Calculated properties

Within r2SCAN on HSE06 geometries, the Li$_{Ga}$-Mn$_{Ga}$ associate in GaN (charge +1, spin 1/2, about Cs symmetry, nucleus: Ga with 4 N at 1.92 to 2.03 Å, 3.2 Å from the atom with the most spin, mean of 2 alike) (remark: the ground state is unsure; may not be the lowest state of this charge; may be spin-contaminated) is found to have a nuclear quadrupole coupling constant (NQCC) of gallium-69 of 23.5 MHz and a local spin population from Voronoi analysis of 0.009 electrons.
The Li$_{Ga}$-Ti$_{Ga}$ associate in monoclinic Ga$_{2}$O$_{3}$ (charge 0, spin 1/2, on the Ga site with 4 O at a mean 1.84 Å and the Ga site with 6 O at a mean 2.00 Å, about C1 symmetry, nucleus: Ga with 6 O at 1.92 to 2.08 Å, 2.01 Å from the atom with the most spin) was studied in r2SCAN on HSE06 geometries (remark: the sign means little, as η is near 1), where its nuclear quadrupole coupling constant (NQCC) of gallium-69 equals -8.09 MHz.